Formula & Symmetry & Method & Remark & Highest-frequency Γ mode without LO–TO splitting [1/cm] & experiment \\
\hline
CaTi(SO4)3 & R3c, No. 161 & r²SCAN & without LO-TO splitting & 1354 & - \\
sarcopside-type Ni3(PO4)2 & - & r2SCAN+U & without LO-TO splitting & 1135 & - \\
Cu3GeF8 & C222 & r²SCAN & has imaginary modes; without LO-TO splitting & 621 & - \\
bismuth telluride Bi2Te3 & P-3m1, No. 164 & r2SCAN+rVV10 & without LO-TO splitting & 147 & Bi2Te3 (R-3m): highest zone-centre phonon = 134 cm⁻¹ (single crystal, 298 K, A1g Raman mode, bulk, Raman spectroscopy) \\